Compound	System	Functional	Remark	Result
CHOH(ads) → COH(ads) + H(ads) on the Co(0001) surface	-	harmonic transition-state theory on RPBE//rev-vdW-DF2	no saddle was found on the path	200 °C forward rate constant, log10(k/s⁻¹) 12.0; 300 °C forward rate constant, log10(k/s⁻¹) 12.4; 400 °C forward rate constant, log10(k/s⁻¹) 12.6; log10 of the reverse rate constant in s⁻¹ at 300 °C, per site at unit coverages 5.6
the reaction CH3C(O)CHCHCHCH* → CH2C(O)CHCHCHCH* + H* on Rh(111)	-	harmonic transition-state theory on rev-vdW-DF2	this method missed its lab check on barriers	200 °C forward rate constant, log10(k/s⁻¹) 9.0; 300 °C forward rate constant, log10(k/s⁻¹) 9.7; 400 °C forward rate constant, log10(k/s⁻¹) 10.2; log10 of the reverse rate constant in s⁻¹ at 300 °C, per site at unit coverages 6.6
AlBrI<sub>2</sub>* → AlBrI* + I* step on the Al-terminated γ-TiAl(110) slab	-	harmonic transition-state theory on RPBE//rev-vdW-DF2	the saddle is mainly another motion than the bond's breaking	200 °C forward rate constant, log10(k/s⁻¹) 11.9; 300 °C forward rate constant, log10(k/s⁻¹) 12.0; 400 °C forward rate constant, log10(k/s⁻¹) 12.0; log10 of the reverse rate constant in s⁻¹ at 300 °C, per site at unit coverages 10.8; common logarithm of the reaction probability per molecule striking the surface from the gas at 300 °C 0.0
reaction AlH2(dmap)* → AlH(dmap)* + H* on Al/Ni-terminated NiAl(110)	dmap: 1-dimethylamino-2-propoxide	harmonic transition-state theory on r2SCAN+rVV10//rev-vdW-DF2	the same calculation in rev-vdW-DF2 missed its lab check on barriers	200 °C forward rate constant, log10(k/s⁻¹) 13.0; 300 °C forward rate constant, log10(k/s⁻¹) 13.1; 400 °C forward rate constant, log10(k/s⁻¹) 13.1; log10 of the reverse rate constant in s⁻¹ at 300 °C, per site at unit coverages 10.7; common logarithm of the reaction probability per molecule striking the surface from the gas at 300 °C 0.0
surface reaction RuO(CH<sub>3</sub>)F<sub>3</sub>(ads) + H(ads) → RuOF<sub>3</sub>(ads) + CH<sub>4</sub>(ads) on Ru(0001)	-	harmonic transition-state theory on rev-vdW-DF2	this method missed its lab check on barriers; a much lower path may exist; the saddle is mainly another motion than the bond's breaking	log10 of the forward reaction rate per site in s⁻¹ at unit coverages and 200 °C -1.3; log10 of the forward reaction rate per site in s⁻¹ at unit coverages and 300 °C 1.3; log10 of the forward reaction rate per site in s⁻¹ at unit coverages and 400 °C 3.1; log10 of the reverse rate constant in s⁻¹ at 300 °C, per site at unit coverages -0.9
elementary step cyclo[C(CH<sub>2</sub>CH<sub>3</sub>)(SiH<sub>3</sub>)CHCHCHCH]* → cyclo[C(CH<sub>2</sub>CH<sub>3</sub>)(SiH<sub>2</sub>)CHCHCHCH]* + H* on the Ni/Si-terminated NiSi(111) surface	-	harmonic transition-state theory on rev-vdW-DF2	this method missed its lab check on barriers; no saddle, as the path falls straight to the products	200 °C forward rate constant, log10(k/s⁻¹) 11.1; 300 °C forward rate constant, log10(k/s⁻¹) 11.4; 400 °C forward rate constant, log10(k/s⁻¹) 11.6; log10 of the reverse rate constant in s⁻¹ at 300 °C, per site at unit coverages 4.0; common logarithm of the reaction probability per molecule striking the surface from the gas at 300 °C 0.0
reaction Al(N(CH3)2)(CH3)* → Al(CH3)* + N(CH3)2* on Mo(111)	-	harmonic transition-state theory on r2SCAN+rVV10//rev-vdW-DF2	the same calculation in rev-vdW-DF2 missed its lab check on barriers	200 °C forward rate constant, log10(k/s⁻¹) 8.0; 300 °C forward rate constant, log10(k/s⁻¹) 9.0; 400 °C forward rate constant, log10(k/s⁻¹) 9.7; log10 of the reverse rate constant in s⁻¹ at 300 °C, per site at unit coverages 8.1
reaction TiCpCl3* → Ti(cyclo[CCHCHCHCH])Cl3* + H* on Al-terminated Al3Ti(110)	-	harmonic transition-state theory on rev-vdW-DF2	this method missed its lab check on barriers	200 °C forward rate constant, log10(k/s⁻¹) 3.7; 300 °C forward rate constant, log10(k/s⁻¹) 5.2; 400 °C forward rate constant, log10(k/s⁻¹) 6.3; log10 of the reverse rate constant in s⁻¹ at 300 °C, per site at unit coverages 1.3; common logarithm of the reaction probability per molecule striking the surface from the gas at 300 °C -3.9
decomposition SiHI* → SiH* + I* over MnP-structured RhSi (011), Si termination, axes b < a < c	-	harmonic transition-state theory on RPBE//rev-vdW-DF2	-	200 °C forward rate constant, log10(k/s⁻¹) 10.3; 300 °C forward rate constant, log10(k/s⁻¹) 10.7; 400 °C forward rate constant, log10(k/s⁻¹) 11.0; log10 of the reverse rate constant in s⁻¹ at 300 °C, per site at unit coverages 11.1
O–N bond scission in adsorbed NO on Ir(111) with an O precoverage of 9.7 × 10^14 cm⁻²	1.03 nm² surface supercell	harmonic transition-state theory on rev-vdW-DF2	this method missed its lab check on clean surfaces' barriers; the layer rearranges into a higher form than its reference, and a lower one may exist; the barrier may be too high, as the path starts above the reactants' lowest state; the search may have missed a lower arrangement of the layer	200 °C forward rate constant, log10(k/s⁻¹) -11.2; 300 °C forward rate constant, log10(k/s⁻¹) -7.1; 400 °C forward rate constant, log10(k/s⁻¹) -4.3; log10 of the reverse rate constant in s⁻¹ at 300 °C, per site at unit coverages 2.0
the reaction HI* → H* + I* on Si-terminated tetragonal MoSi2(112) precovered with 14.5 O per nm²	1.24 nm² cell	harmonic transition-state theory on r2SCAN+rVV10//rev-vdW-DF2	the same calculation in rev-vdW-DF2 missed its lab check on clean surfaces' barriers; the surface itself rearranges; the layer has a lower arrangement that the search missed; may include a further rebuilding of the surface	200 °C forward rate constant, log10(k/s⁻¹) 11.5; 300 °C forward rate constant, log10(k/s⁻¹) 11.7; 400 °C forward rate constant, log10(k/s⁻¹) 11.9
reaction TaCp(CO)3* → TaCp(CO)2* + CO* on Al-terminated Al3Ta(110)	-	harmonic transition-state theory on optB88-vdW//rev-vdW-DF2	the same calculation in rev-vdW-DF2 missed its lab check on barriers	200 °C forward rate constant, log10(k/s⁻¹) 0.8; 300 °C forward rate constant, log10(k/s⁻¹) 3.0; 400 °C forward rate constant, log10(k/s⁻¹) 4.6; log10 of the reverse rate constant in s⁻¹ at 300 °C, per site at unit coverages 2.8
reaction Mo(N(CH3)2)3(NH3)* → Mo(N(CH3)2)3* + NH3* on Mo/N-terminated β-Mo2N(001)	-	harmonic transition-state theory on optB88-vdW//rev-vdW-DF2	the same calculation in rev-vdW-DF2 missed its lab check on barriers	200 °C forward rate constant, log10(k/s⁻¹) 6.5; 300 °C forward rate constant, log10(k/s⁻¹) 7.7; 400 °C forward rate constant, log10(k/s⁻¹) 8.6
the reaction CH2NC(CH3)NC* + O* → CHNC(CH3)NC* + OH* on Ni(111)	-	harmonic transition-state theory on optB88-vdW//rev-vdW-DF2	the same calculation in rev-vdW-DF2 missed its lab check on barriers	log10 of the forward reaction rate per site in s⁻¹ at unit coverages and 200 °C 0.8; log10 of the forward reaction rate per site in s⁻¹ at unit coverages and 300 °C 3.0; log10 of the forward reaction rate per site in s⁻¹ at unit coverages and 400 °C 4.5; log10 of the reverse rate constant in s⁻¹ at 300 °C, per site at unit coverages 3.7
the reaction Ir(Cp)* → Ir* + (Cp)* on Si-terminated IrSi(011) (axes b < a < c)	-	harmonic transition-state theory on RPBE//rev-vdW-DF2	a much lower path may exist; DFT didn't follow the whole path	200 °C forward rate constant, log10(k/s⁻¹) -11.3; 300 °C forward rate constant, log10(k/s⁻¹) -7.2; 400 °C forward rate constant, log10(k/s⁻¹) -4.4; log10 of the reverse rate constant in s⁻¹ at 300 °C, per site at unit coverages 9.1
the reaction Ta((CH3)3CN)(NH)* → Ta((CH3)3CNH)N* on N-terminated ε-TaN(10-11)	-	harmonic transition-state theory on r2SCAN+rVV10//rev-vdW-DF2	the same calculation in rev-vdW-DF2 missed its lab check on barriers	200 °C forward rate constant, log10(k/s⁻¹) -7.7; 300 °C forward rate constant, log10(k/s⁻¹) -4.0; 400 °C forward rate constant, log10(k/s⁻¹) -1.4; lg(k<sub>rev</sub>/s⁻¹) at 300 °C -2.6
elementary step CHCHCHCHCH* → CHCHCHCCH* + H* at the Co/Si-terminated (100) surface of CoSi	-	harmonic transition-state theory on RPBE//rev-vdW-DF2	-	200 °C forward rate constant, log10(k/s⁻¹) 4.1; 300 °C forward rate constant, log10(k/s⁻¹) 5.6; 400 °C forward rate constant, log10(k/s⁻¹) 6.8; log10 of the reverse rate constant in s⁻¹ at 300 °C, per site at unit coverages 12.1
dissociation of adsorbed CH<sub>3</sub>O to adsorbed CH<sub>3</sub> and O on Sc/Si-terminated ScSi(010) (unit cell with c < a < b)	-	harmonic transition-state theory on optB88-vdW//rev-vdW-DF2	the same calculation in rev-vdW-DF2 missed its lab check on barriers	200 °C forward rate constant, log10(k/s⁻¹) -2.5; 300 °C forward rate constant, log10(k/s⁻¹) 0.3; 400 °C forward rate constant, log10(k/s⁻¹) 2.3
reaction Cu(C2H5)* → Cu* + C2H5* on Al-terminated θ-CuAl2(001)	-	harmonic transition-state theory on r2SCAN+rVV10//rev-vdW-DF2	the same calculation in rev-vdW-DF2 missed its lab check on barriers	200 °C forward rate constant, log10(k/s⁻¹) 7.1; 300 °C forward rate constant, log10(k/s⁻¹) 8.0; 400 °C forward rate constant, log10(k/s⁻¹) 8.6
elementary step CH<sub>3</sub>N* → CH<sub>3</sub>* + N* at the Al/Co-terminated (110) surface of CoAl	-	harmonic transition-state theory on r2SCAN+rVV10//rev-vdW-DF2	the same calculation in rev-vdW-DF2 missed its lab check on barriers; the energy of spin polarization is rev-vdW-DF2's; the slab's lower magnetic state isn't used	200 °C forward rate constant, log10(k/s⁻¹) -3.7; 300 °C forward rate constant, log10(k/s⁻¹) -0.7; 400 °C forward rate constant, log10(k/s⁻¹) 1.4; log10 of the reverse rate constant in s⁻¹ at 300 °C, per site at unit coverages -4.2
elementary step IrH(PF<sub>3</sub>)<sub>2</sub>* → Ir(PF<sub>3</sub>)<sub>2</sub>* + H* at the Al/Ir-terminated (110) surface of IrAl	-	harmonic transition-state theory on optB88-vdW//rev-vdW-DF2	the same calculation in rev-vdW-DF2 missed its lab check on barriers	200 °C forward rate constant, log10(k/s⁻¹) 12.7; 300 °C forward rate constant, log10(k/s⁻¹) 12.7; 400 °C forward rate constant, log10(k/s⁻¹) 12.8; log10 of the reverse rate constant in s⁻¹ at 300 °C, per site at unit coverages 9.1
reaction AlH3(N(CH3)3)* → AlH3* + N(CH3)3* on Al/Sc-terminated Al3Sc(111) precovered with 16.4 Al per nm²	1.16 nm² surface supercell	harmonic transition-state theory on r2SCAN+rVV10//rev-vdW-DF2	the same calculation in rev-vdW-DF2 missed its lab check on clean surfaces' barriers; the surface itself rearranges; the layer rearranges into a lower form than its reference; only an estimate, as no saddle converged; may be too fast, as any rise to the separated fragments isn't counted	200 °C forward rate constant, log10(k/s⁻¹) 6.0; 300 °C forward rate constant, log10(k/s⁻¹) 7.3; 400 °C forward rate constant, log10(k/s⁻¹) 8.3; common logarithm of the reaction probability per molecule striking the surface from the gas at 300 °C -0.1
dissociation of adsorbed CH<sub>2</sub>NC into adsorbed CH<sub>2</sub> and CN on the Si-terminated CoSi<sub>2</sub>(111) surface	-	harmonic transition-state theory on optB88-vdW//rev-vdW-DF2	the same calculation in rev-vdW-DF2 missed its lab check on barriers	200 °C forward rate constant, log10(k/s⁻¹) 3.4; 300 °C forward rate constant, log10(k/s⁻¹) 5.2; 400 °C forward rate constant, log10(k/s⁻¹) 6.5; log10 of the reverse rate constant in s⁻¹ at 300 °C, per site at unit coverages 2.8
CH3CH(CH3)CH3* formation via Ru(CH3CH(CH2)CH3)F4* + H* → RuF4* + CH3CH(CH3)CH3* on the RuAl(100) surface terminated by aluminum	-	harmonic transition-state theory on rev-vdW-DF2	this method missed its lab check on barriers; the saddle is only one stage's, and another may be higher; a much lower path may exist; DFT didn't follow the whole path	log10 of the forward reaction rate per site in s⁻¹ at unit coverages and 200 °C 0.1; log10 of the forward reaction rate per site in s⁻¹ at unit coverages and 300 °C 2.4; log10 of the forward reaction rate per site in s⁻¹ at unit coverages and 400 °C 3.9; log10 of the reverse rate constant in s⁻¹ at 300 °C, per site at unit coverages -1.9
elementary step SiH<sub>4</sub>* → SiH<sub>3</sub>* + H* on the Si termination of C54-TiSi<sub>2</sub>(111) at 8.8 nm⁻² Si precoverage	1.36 nm² surface supercell	harmonic transition-state theory on r2SCAN+rVV10//rev-vdW-DF2	the same calculation in rev-vdW-DF2 missed its lab check on clean surfaces' barriers	200 °C forward rate constant, log10(k/s⁻¹) 2.5; 300 °C forward rate constant, log10(k/s⁻¹) 4.0; 400 °C forward rate constant, log10(k/s⁻¹) 5.1; log10 of the reverse rate constant in s⁻¹ at 300 °C, per site at unit coverages -1.3; common logarithm of the reaction probability per molecule striking the surface from the gas at 300 °C -8.0